First-principles data

DFT (r2SCAN) gives Ba$_{5}$Nb$_{2}$O$_{9}$ (P6$_{3}$/mmc) a bulk modulus K of 71 GPa. DFT (r2SCAN) predicts that Zr$_{7}$N$_{6}$H$_{2}$ (R$\bar{3}$m) has a mass per unit volume of 7.01 g/cm3, an energy above the convex hull of competing phases of 8 meV/atom, a crystal binding energy relative to isolated atoms of 6.56 eV/atom and an electronic density of states at the Fermi level N(E$_{F}$) of 0.29 per eV per atom. a model fitted to full electron-phonon transport (PBEsol, on bands fitted to HSE06's, with spin-orbit coupling) gives zincblende BN (carriers: holes) a p-type PF_max (averaged over directions, model fitted to full electron-phonon matrix elements) of 200 μW/(cm K²). DFT (r2SCAN) predicts that La$_{2}$CuThO$_{6}$ (P4/mmm) has a cell volume per atom of 14.4 Å^3/atom. DFT (r2SCAN) predicts that the (111) surface of Nb2Ru6B (Fm-3m) has a work function of 4.97 eV. Boltzmann equation in r2SCAN gives magnesiochromite (MgCr$_{2}$O$_{4}$) (temperature: 300) (remark: without scattering by spins) an average lattice thermal conductivity at room temperature from the Boltzmann transport equation with r2SCAN of 54.72 W/m-K, a lattice thermal conductivity along the least conductive direction at room temperature (BTE, r2SCAN) of 54.72 W/m-K and a ratio of maximum to minimum directional lattice thermal conductivity at room temperature from the Boltzmann transport equation with the r2SCAN functional of 1.00. r2SCAN+rVV10 predicts that SnSb (P6$_{3}$/mmc) has a mass per unit volume of 5.68 g/cm3, an energy above the convex hull of competing phases of 46 meV/atom, a crystal binding energy relative to isolated atoms of 3.10 eV/atom and an electronic density of states at the Fermi level N(E$_{F}$) of 0.10 per eV per atom. Experimentally, SnSb (phase not stated) has a density of 6.94 g/cm³. r2SCAN+rVV10 gives K$_{2}$ZnI$_{4}$ (P2$_{1}$) an elastic shear modulus of 6 GPa and a tensile modulus of 15 GPa. phonons at Γ and the response to a field (r2SCAN) predicts that AgCu$_{2}$VSe$_{4}$ (P$\bar{4}$2m) (temperature: 600, bands: hse06, carriers: holes, doping: 19) has a static relative permittivity supplied to AMSET of 7.6 and an effective polar optical phonon energy ħω_po of 19 meV. Boltzmann equation in the hybrid HSE06 gives CrTaO$_{4}$ (P2/m) (temperature: 300) (remark: without scattering by spins) a HSE06-BTE ⟨κ$_{l}$⟩ at room temperature of 16.61 W/m-K, a smallest principal value of the HSE06 BTE lattice thermal conductivity tensor at room temperature of 7.70 W/m-K and a ratio of maximum to minimum directional lattice thermal conductivity at room temperature from the Boltzmann transport equation with HSE06 of 4.41. r2SCAN with the gap of HSE06, with independent particles predicts that Li$_{3}$Ba$_{2}$NbN$_{4}$ (C2/c) (gap: HSE06, wavelength: 450, height: 90) has a largest principal refractive index at 450 nm of 2.63. DFT (r2SCAN) predicts that Zn$_{2}$Ge$_{5}$N$_{8}$(102) (P$\bar{4}$2m) has a surface energy σ of 1.94 J m⁻². r2SCAN, Reuss's bound at 300 K predicts that K$_{2}$Ba$_{2}$Mg$_{7}$Ga$_{4}$F$_{24}$ (Fd$\bar{3}$m) has a B$_{R}$ (300 K, r2SCAN) of 60.1 GPa. DFT (r2SCAN) gives CaTiO$_{3}$ (R3c) (remark: without LO-TO splitting) a highest optical phonon frequency at Γ of 831 1/cm. DFT (r2SCAN) predicts that Li$_{2}$MgGa$_{4}$ (P6$_{3}$/mmc) has a net magnetization of 0.00 μB per atom. DFT (r2SCAN) gives Pd$_{5}$Si$_{3}$(131) (Amm2) a surface energy σ of 1.40 J m⁻². perturbation theory (r2SCAN) gives RbCuHfS3 (Cmcm) (temperature: 900, bands: hse06, carriers: electrons, doping: 19) an optical dielectric constant (AMSET input) of 6.4. DFT (r2SCAN) gives Ir8Si5 (Pm-3m) a ΔH$_{f}$ of -0.63 eV/atom. HSE06+D3 gives BaMgHgSb$_{2}$ (Pnma) a ΔH$_{f}$ of -0.70 eV/atom. r2SCAN+rVV10 gives Ba$_{2}$Sr$_{2}$AsPH$_{2}$(110) (P2$_{1}$) a surface energy σ of 0.65 J m⁻². DFT (r2SCAN) gives B4 MgS (temperature: 300) a κ$_{L}$ along the highest-κ direction at room temperature (r2SCAN, BTE) of 42.26 W/m-K, an isotope-pure κ$_{ph}$ at room temperature, averaged over directions (BTE, r2SCAN) of 43.09 W/m-K, a four-phonon contribution to the total scattering rate of heat-carrying phonons at room temperature (BTE, r2SCAN) of 13.6 %, a phonon mean free path at which the normalized cumulative κ$_{L}$ reaches 0.5 (BTE with r2SCAN, T = 300 K) of 69.5 nm, a r2SCAN phonon thermal conductivity in the a direction at room temperature from Boltzmann transport theory of 39.87 W/m-K and a b-axis κ$_{l}$ at room temperature obtained by solving the BTE with the r²SCAN functional of 39.87 W/m-K. r2SCAN+rVV10 predicts that Sb$_{3}$AsO$_{6}$(01$\bar{1}$2) (R$\bar{3}$m) has a surface energy σ of 0.27 J m⁻². hybrid DFT (HSE06) predicts that AlSe$_{2}$O$_{5}$F (P2/c) has a theoretical E$_{g}$ (direct) of 5.96 eV and a theoretical fundamental gap including spin–orbit effects of 5.91 eV. DFT (r2SCAN) predicts that the (021) surface of CaTi2O5 (Cmcm) has an ionisation energy of 5.92 eV.